Calculated properties

the gas-phase reaction Mo(CO)5 + C6H5OH → MoH(OC6H5)(CO)5, second reactant: a molecular model of a phenolic hydroxyl; surface modeled: an oxidised carbon mask, or a resist
functional: ωB97M-V//ωB97X-D3(BJ)
remark: not checked against measurements; the path may end in a higher isomer of the product
reaction enthalpy at 298 K: -14.0 kJ/mol
Gibbs energy of reaction at 100 °C and 1 bar: 49.2 kJ/mol
Gibbs energy of reaction at 200 °C and 1 bar: 67.2 kJ/mol
Gibbs energy of reaction at 300 °C and 1 bar: 85.1 kJ/mol
Gibbs energy of reaction at 400 °C and 1 bar: 102.9 kJ/mol

alpha-quartz SiO₂, complex of an Al dopant on a Si site and the F interstitial (Al_Si–Fᵢ), net spin 1 μB at charge -1 and 0 μB at charge -2
functional: HSE06
remark: it has rearranged away from the named sites; the pair isn't bound at some charges; other motions may carry the capture; such barriers missed their lab check, and real ones can be far lower
Marcus capture barrier (hole capture at charge -2): 0.40 eV

an O vacancy holding one H in amorphous In-La oxide (In:La = 5:1)
functional: HSE06 (relaxed in HSE06)
remark: a learned potential made the glass; not checked against measurements; in r2SCAN it would probably ionise first at some sites
standard deviation over sites of the lowest single-hop barrier (charge +1, from H on metal to a hydroxyl): 0.33 eV
standard deviation over sites of the lowest single-hop barrier (charge +1, H moves among the metals): 0.41 eV

As1 Ga1, complex of a B dopant on a Ga site and a Mg dopant on a Ga site (B_Ga–Mg_Ga), charge -1, Cs symmetry, local vibrational mode: the 6th highest of 6
functional: r²SCAN
share of the mode's kinetic energy (on the defect's Mg): 0.72
share of the mode's kinetic energy (on an As 2.53 Å from the defect's Mg, the higher in share of 2 such): 0.08
share of the mode's kinetic energy (on an As 2.53 Å from the defect's Mg, the lower in share of 2 such): 0.07
share of the mode's kinetic energy (on an As 2.14 Å from the defect's B): 0.06
share of the mode's kinetic energy (on an As 2.55 Å from the defect's Mg): 0.03
angle of the motion from a ⟨100⟩ direction (for the defect's Mg): 8 degrees

the aqueous oxidation of the Si-As bond of SiF3-AsH2 (a cluster model of arsenic-doped silicon) by H2O2, 3 further explicit waters, etchant at 1 mol/L, multistep oxidation
functional: B3LYP-D4/C-PCM
remark: this method missed its lab check
Gibbs energy rise at 25 °C (between the two points that set ωB97M-V's barrier): 51.8 kJ/mol

pristine Mo(110) slab, band of the rock of CH3 bonded to Al (mixed with the rock of CH3 bonded to Al and Mo; the higher in wavenumber of 2 such; one mode per cell) at the reacting site after the step AlMe3 → AlMe2* + Me*, 1.1 nm² cell
functional: r²SCAN+rVV10
remark: such values missed their lab check in r2SCAN+rVV10; the product may have lower forms
harmonic wavenumber: 683 cm-1
harmonic wavenumber with D in place of H: 535 cm-1

Hf1 O2 [Pca2₁, No. 29], complex of a C dopant on an O site and a C dopant on an O site (C_O–C_O), charge -1, spin 1/2, on the O site with 4 Hf at a mean 2.18 Å and the O site with 4 Hf at a mean 2.18 Å, about C1 symmetry, nucleus: Hf with 6 O at 2.05 to 2.27 Å and 1 C at 2.33 Å, 3.56 Å from the atom with the most spin
functional: DD-PBE0 on HSE06 geometries
remark: the electron may be partly the host's own
net spin on the atom (in its Voronoi cell): 0.053 electrons

2H-WSe₂ [P6₃/mmc, No. 194], complex of a P dopant on a Se site and a Ta dopant on a W site (P_Se–Ta_W), 2H polytype, at the measured lattice, charge 0, Cs symmetry
functional: RPBE
mean distance from P to 2 W neighbours (for the defect's P): 2.390 Å

wurtzite AlN [P63mc], Li on Al's site next to O on N's site, charge 0, spin 1/2, about Cs symmetry, nucleus: N with 3 Al at 1.89 Å and 1 Li at 2.35 Å, with the most spin
functional: HSE06
principal ¹⁴N hyperfine value (smallest in size): -13.4 MHz
principal ¹⁴N hyperfine value (middle in size): -13.4 MHz
principal ¹⁴N hyperfine value (largest in size): 89.9 MHz
core-polarization part of the isotropic ¹⁴N hyperfine coupling: -34.0 MHz

beta-Si₃N₄ [P6₃/m, No. 176], complex of a P dopant on a Si site and the O interstitial (P_Si–Oᵢ), charge 0, Cs symmetry, local vibrational mode: the highest of 3, mainly a stretch of P-O
functional: r²SCAN
share of the mode's kinetic energy (on the defect's O): 0.60
share of the mode's kinetic energy (on the defect's P): 0.33
angle of the motion from the c axis (for the defect's O): 90 degrees

hydrogen-terminated silicon (100)-(2×1) with one hydrogen atom at each end of every dimer, band of the bend of SiH bonded to three Si (4 modes per cell) at the reacting site after the step Si-H* + Si(nPr)Cl3 → Si-Si(nPr)Cl2* + HCl, 1.2 nm² cell
functional: PBEsol
remark: not checked against measurements; the product may have lower forms
infrared intensity (per cell, field normal to the surface): 0.1 km/mol

2H-MoS2 [P63/mmc], vacancy of S, net spin 0 μB at charge 0 and 1 μB at charge -1
functional: DD-r²SCAN
remark: may be a broken-symmetry spin state; such values missed their lab check
emission width at 0 K (electron capture at charge 0): 0.10 eV
emission width at 0 K (hole capture at charge -1): 0.10 eV

Ge, complex of substitutional Si and the F interstitial (Si_Ge–Fᵢ), at the measured lattice, charge +1, C1 symmetry, local vibrational mode: the 4th highest of 4
functional: r²SCAN
harmonic wavenumber: 330 cm-1
harmonic wavenumber (³⁰Si in place of ²⁸Si at the defect's Si): 325 cm-1

Ta2Si [I4/mcm], free-standing 1.03 nm thick (100) film, 10 atomic layers, both faces Si-terminated
functional: PBEsol on rescaled r²SCAN geometries
density of states at the Fermi level: 0.423 states/(eV atom)

monoclinic ZrO₂ [P2₁/c, No. 14], complex of a Hf dopant on a Zr site and a La dopant on a Zr site (Hf_Zr–La_Zr), charge 0, spin 1/2, about C1 symmetry, nucleus: Zr with 7 O at 2.04 to 2.25 Å, 3.19 Å from the atom with the most spin
functional: HSE06
remark: a lower, rearranged state exists
quadrupole coupling eQVzz/h of ⁹¹Zr: -22.1 MHz
field-gradient asymmetry η: 0.57
net spin on the atom (in its Voronoi cell): -0.004 electrons
net s spin on the atom (in its PAW sphere): -0.001 electrons
net d spin on the atom (in its PAW sphere): -0.003 electrons

pristine (111) facet of Rh, ordered monolayer of C6H6O (R-OH → RO* + ½ H2, R = phenyl), 3.22 molecules per nm², 1 per cell
functional: rev-vdW-DF2
mean number of bonds to the surface: 2 per molecule
bond length from the molecule's O to the surface's Rh: 2.06 Å
bond length from the molecule's C to the surface's Rh: 2.21 Å

sixfold-coordinated site on ScF₃(100), reaction Sc* + 3 F* + 3 HNMe2(g) → Sc vacancy + Sc(NMe2)3(g) + 3 HF(g) at a top Sc atom (originally bonded to 6 F), 1.62 nm² cell
functional: HSE06-D3(BJ)//r²SCAN+rVV10
remark: r2SCAN+rVV10 missed its lab check on which materials etch; includes a rearrangement of the surface; the vacancy's form may be peculiar to r2SCAN+rVV10
overall reaction energy per atom removed: 8.99 eV

the reaction Cu(P(CH3)3)(Cp)* → Cu(cyclo[CCHCHCHCH])(P(CH3)3)* + H* on Cu(111)
functional: harmonic transition-state theory on RPBE//rev-vdW-DF2
remark: an adsorbate's ring lies on the surface, and has nearly left its metal
log10 of the backward rate constant in s⁻¹ (300 °C, per site at unit coverages): 3.5

Ru₆₀W₁₅C₂₅ in amorphous form, melt-quenched, atoms at rest
functional: PBEsol + Kubo-Greenwood
remark: the same calculation in r2SCAN missed its lab check on glasses; some light atoms bonded to each other; a learned potential made the glass
residual resistivity: 132 μΩ cm

bare W(110), O atom (in C5H13O2Si; bonded to C and Si, and to W of the surface; one of 2 alike) of reacted Si(nPr)(OMe)3 (split into C5H13O2Si (on W) and CH3O (on W)), coverage 0.67 per nm²
functional: RPBE ΔSCF on r²SCAN+rVV10 geometries
remark: not checked against measurements; other products may be lower
core-level O 1s binding-energy shift (relative to O bonded to C and Si in gaseous Si(nPr)(OMe)3, after adding the adsorbate-free surface's work function): -0.57 eV

gaseous Ni(MeCp)2, name: bis(methylcyclopentadienyl)nickel
functional: G0W0@ωB97X-D3(BJ)//ωB97X-D3(BJ)
remark: not checked against measurements
binding energy of occupied level 19 (counted from the highest, with levels of like energy grouped): 13.5 eV
binding energy of occupied level 20 (counted from the highest, with levels of like energy grouped): 14.3 eV
binding energy of occupied level 21 (counted from the highest, with levels of like energy grouped): 14.4 eV
binding energy of occupied level 22 (counted from the highest, with levels of like energy grouped): 14.5 eV
binding energy of occupied level 23 (counted from the highest, with levels of like energy grouped): 16.5 eV
binding energy of occupied level 24 (counted from the highest, with levels of like energy grouped): 16.6 eV

Mg1 Se8 Zn7 [F4̄3m, No. 216], Ir dopant on a Mg site (Ir_Mg), an ordered alloy
functional: DD-RSH-CAM
zero phonon line (electron capture at charge +1): 2.30 eV
relaxation energy (electron capture at charge +1): 0.40 eV
mean phonon energy (electron capture at charge +1): 25 meV
lower bound on the Huang Rhys factor (electron capture at charge +1): 16.1
classical barrier to nonradiative capture (electron capture at charge +1): 2.27 eV
emission peak if radiative (electron capture at charge +1): 1.90 eV

amorphous In-Ga oxide (In:Ga = 3:1), In atom (neighbours O at 2.12, 2.19, 2.21, 2.22 and 2.41 Å; H at 1.85 Å; nearest metal In at 3.03 Å; 1.85 Å from the defect) at an O vacancy holding one H (charge -1; as H on metal; the missing O was bonded to 3 In and 1 Ga; nearest metals In at 2.1 Å, In at 2.2 Å, Ga at 2.5 Å, In at 2.7 Å and In at 3.6 Å)
functional: r²SCAN
remark: not checked against measurements; a learned potential made the glass; it may ionize in a larger cell; metals trap two of the electrons, and in HSE06 such forms are almost never as stable as charge +1; without the cell's charged background, about 0.2 eV higher per unit of positive charge; with the core hole its sign may differ
initial-state In 1s binding-energy shift (relative to its element's mean in the defect-free film): 0.49 eV
initial-state In 1s binding-energy shift (relative to the same atom without the defect): 0.21 eV

amorphous Ga-Zn oxide (Ga:Zn = 5:1), Ga atom (bonded to 4 O; 3.46 Å from the defect) at an O vacancy holding one H (charge +1; as H on metal; the missing O was bonded to 3 Ga; nearest metals Ga at 1.8 Å, Ga at 2.1 Å, Ga at 2.9 Å, Ga at 3.1 Å and Ga at 3.7 Å)
functional: LAK on r²SCAN geometries
remark: such values missed their lab check; a learned potential made the glass; includes a lasting rearrangement of the glass
quadrupole coupling C_Q of ⁷¹Ga: 16.7 MHz